Computed values

r²SCAN predicts that Au1 C2 Si1 V4 (11$\bar{2}$0) (space group P$\bar{6}$m2) (5.8 Å slab) has a surface energy γ of 2.7 J/m2. HSE gives Ga1 Pd2 Sc2 (100) (space group Immm) (6.4 Å slab) (remark: doubtful: it includes the strain energy of another functional's geometry) a surface energy γ of 1.6 J/m2. r²SCAN gives Ag1 Au1 In1 (001) (space group P4/nmm) (8.7 Å slab) a surface energy γ of 0.9 J/m2. HSE gives C1 Zr2 (11$\bar{2}$0) (space group R$\bar{3}$m) (8.3 Å slab) (remark: doubtful: it includes the strain energy of another functional's geometry) a surface energy γ of 2.6 J/m2. PBEsol+SOC predicts that Co2 Pd1 Si2 (100) (space group P4/mbm) (6.6 Å slab) (remark: doubtful: it includes the strain energy of another functional's geometry) has a surface energy γ of 2.5 J/m2. r²SCAN+SOC gives Ba2 Bi2 S5 (100) (space group C2/m) (11.8 Å slab) (remark: doubtful: it includes the strain energy of another functional's geometry) a surface energy γ of 0.3 J/m2. HSE predicts that the (001) surface of Pt4AuSn (space group P21/m) (6.9 Å film) (remark: doubtful: it includes the strain energy of another functional's geometry) has a surface energy γ of 1.2 J/m2. GGA-PBEsol gives Br6 Cs2 Mn1 Sr1 (10$\bar{1}$0) (space group P$\bar{3}$m1) (13.3 Å slab) a surface energy γ of 0.1 J/m2. r²SCAN+rVV10 gives Cr2 Ta1 W1 (110) (space group Fm$\bar{3}$m) (4.3 Å slab) a surface energy γ of 3.5 J/m2. GGA-PBEsol gives Sb5 Sc6 Se1 (010) (space group C2/m) (18.3 Å slab) a surface energy γ of 1.2 J/m2. HSE predicts that La2 Mg1 O6 Sn1 (11$\bar{2}$0) (space group R$\bar{3}$) (8.5 Å slab) has a surface energy γ of 1.1 J/m2. HSE predicts that Co2 Ga1 Ge2 (0001) (space group P$\bar{3}$m1) (9.4 Å slab) (remark: doubtful: it includes the strain energy of another functional's geometry) has a surface energy γ of 1.3 J/m2. HSE gives Ga1 Ni1 Zr4 (101) (space group P4/mcc) (4.1 Å slab) (remark: doubtful: it includes the strain energy of another functional's geometry) a surface energy γ of 1.8 J/m2. r²SCAN predicts that Ca1 Cu2 S2 (11$\bar{2}$0) (space group P$\bar{3}$m1) (11.5 Å slab) has a surface energy γ of 0.7 J/m2. SevenNet-0 (machine-learned potential) gives the (100) surface of AgGaO2 (space group Pna21) (5.5 Å film) a surface energy γ of 0.7 J/m2. GGA-PBEsol gives Cr1 Mn2 Ni1 (110) (space group P4/mmm) (8.2 Å slab) (remark: doubtful) a surface energy γ of 2.4 J/m2. r²SCAN gives Al4 As3 Ga1 Sb2 (100) (space group I$\bar{4}$m2) (4.2 Å slab) a surface energy γ of 0.6 J/m2. r²SCAN gives Ba1 Ca1 O1 Sb2 Sr2 (100) (space group I4mm) (4.9 Å slab) a surface energy γ of 0.5 J/m2. GGA-PBEsol gives Al2 Mn1 V1 (110) (space group F$\bar{4}$3m) (12.4 Å slab) a surface energy γ of 2.2 J/m2. BEEF-vdW predicts that Fe4 Ni1 Pt4 (100) (space group I4/mmm) (16.1 Å slab) (remark: doubtful: it includes the strain energy of another functional's geometry) has a surface energy γ of 2.0 J/m2. r²SCAN predicts that Fe1 Nb1 Ru2 (110) (space group P4/mmm) (11.0 Å slab) has a surface energy γ of 2.4 J/m2. LDA+SOC gives Si3 U1 (111) (space group Pm$\bar{3}$m) (11.5 Å slab) (remark: doubtful: it includes the strain energy of another functional's geometry) a surface energy γ of 1.8 J/m2. HISS gives Ag1 Gd2 Zn1 (110) (space group P4/mmm) (10.1 Å slab) (remark: doubtful: it includes the strain energy of another functional's geometry) a surface energy γ of 1.0 J/m2. MACE-MPA-0 (machine-learned potential) predicts that Ga1 In8 Pt3 (111) (space group Pm$\bar{3}$m) (7.4 Å slab) has a surface energy γ of 0.6 J/m2. GGA-PBEsol predicts that the (100) surface of Au3In5Sb (space group Imm2) (9.3 Å film) has a surface energy γ of 0.6 J/m2. r²SCAN gives the (101) surface of RhCu5 (space group P4/mmm) (10.0 Å film) a surface energy γ of 1.8 J/m2. HSE predicts that the (001) surface of Ti3Zn2O (space group P4132) (5.1 Å film) (remark: doubtful: it includes the strain energy of another functional's geometry) has a surface energy γ of 2.1 J/m2. GGA-PBEsol predicts that Al1 Ge1 Sc1 (100) (space group C2/m) (8.2 Å slab) has a surface energy γ of 1.1 J/m2. r²SCAN gives the (001) surface of In2AlSb3 (space group Pmmn) (10.5 Å film) (remark: doubtful: it includes the strain energy of another functional's geometry) a surface energy γ of 0.3 J/m2. HISS gives Al4 Co3 (11$\bar{2}$0) (space group R3m) (4.1 Å slab) (remark: doubtful: it includes the strain energy of another functional's geometry) a surface energy γ of 1.5 J/m2. HSE predicts that Ge1 Se3 Sr1 (001) (space group C2/m) (14.1 Å slab) (remark: doubtful: it includes the strain energy of another functional's geometry) has a surface energy γ of 0.1 J/m2. EAM (force field) predicts that the (010) surface of Ag2Al (space group P21/m) (10.4 Å film) has a surface energy γ of 1.1 J/m2.